Within DFT-r2SCAN, a (110) slab of Ga₄GeAs₃ (space group P4̄3m, cubic) is found to have a r²SCAN adsorption energy E_ads of molecularly adsorbed H₂O of -0.86 eV.
Within DFT-r2SCAN, a (101̄1) slab of Tl₇Pb₁₅Bi₅O (space group R3m, rhombohedral) is found to have a r²SCAN adsorption energy E_ads of molecularly adsorbed H₂O of -0.35 eV.
A (010) slab of Nb₂AuC (space group Cmcm, orthorhombic) was studied in DFT-r2SCAN, where its r²SCAN adsorption energy E_ads of molecularly adsorbed H₂O equals -0.46 eV.
A (0001) slab of Hf₃Au₂C₂ (space group R3̄m, rhombohedral) was studied in DFT-r2SCAN, where its r²SCAN adsorption energy E_ads of molecularly adsorbed H₂O equals -0.27 eV.